Crystal; Case; Theory; Remark; Result
Ru(0001) slab with an ordered (2×2) overlayer of O adatoms in threefold hcp positions (¼ monolayer); "C atom (bonded to 3 H and C; 2.1 Å above the adsorbate-free surface's top heavy atom) of intact adsorbed acetylacetone (enol), adsorbed at a surface density of 0.99 × 10¹⁴ per cm²"; r2SCAN on r2SCAN+rVV10 geometries; -; "ground-state q_Bader(C) 0.00 e; Bader charge of C with the core hole (hole charge included) -1.16 e; Bader electrons gained by the adsorbate upon core-hole creation (overestimates the charge transfer) 0.52"
zincblende GaN with 8.33% B cation substitution; zero stress, one Ga₄₄B₄N₄₈ special quasirandom structure (SQS); DFT (r2SCAN); not checked against measurements; lattice constant a 4.426 Å
YF₃ (010); reaction YI* + 2 F* → Y vacancy + YF2I(g) at a top Y atom (originally bonded to 8 F), 1.66 nm^2 surface supercell; HSE06-D3(BJ)//r2SCAN+rVV10; not checked against measurements; energy cost of releasing the etch product from the surface into the gas phase 5.96 eV
I adatom on the Al-terminated (100) surface of RuAl; -; r2SCAN+rVV10//rev-vdW-DF2; the same calculation in rev-vdW-DF2 missed its lab check; "adsorption energy E_ads (negative = bound) -3.10 eV; formation energy relative to HI(g) and H₂(g) -2.01 eV"